DFT results

HSE06+D3 run on Ti2PdS6 (P-1), sheet, 1 layer finished: cleavage energy = 0.30 J/m2
rVV10 run on Ge1 I6 Mn2 (P3̄1m), sheet, 1L (remark: not the ground state) finished: cleavage energy = 0.28 J/m2
DFT-LDA run on S6 Sn2 Ti1 (R3̄), sheet, N = 2 layers (remark: doubtful: the cells may differ in a second way, such as a distortion that only some of them made, so their differences needn't come from the stated change) finished: cleavage energy = 0.13 J/m2
rev-vdW-DF2 run on Bi1 F1 S1 (P3m1), sheet, N = 2 layers finished: cleavage energy = 0.41 J/m2
r2SCAN+rVV10 run on Cr1 S6 Sb2 (C2/m), sheet, N = 2 layers finished: cleavage energy = 0.31 J/m2
rVV10 run on Ni1 S6 Ta2 (C2/m), sheet, 1L finished: cleavage energy = 0.42 J/m2
rVV10 run on Bi1 Sb2 Sc1 Se6 (Cm), sheet, N = 2 layers finished: cleavage energy = 0.43 J/m2
MACE-MPA-0+D3(BJ) (machine-learned potential) run on ordered In₀.₅Ga₀.₅S₀.₅Te₀.₅ (P3̄m1), sheet, N = 3 layers finished: cleavage energy = 0.36 J/m2
r2SCAN+D3(BJ) run on Bi2 Se2 Te1 (R3m), sheet, 1L finished: cleavage energy = 0.33 J/m2
HSE06+D3 run on GaSF (Pnnm), sheet, 2 layers finished: cleavage energy = 0.31 J/m2
rVV10 run on ordered MoS₁.₅Te₀.₅ (P2/m), sheet, 1L finished: cleavage energy = 0.46 J/m2
r2SCAN+D3(BJ) run on ordered WS₁.₅Se₀.₅ (P2₁/m), sheet, N = 2 layers finished: cleavage energy = 0.47 J/m2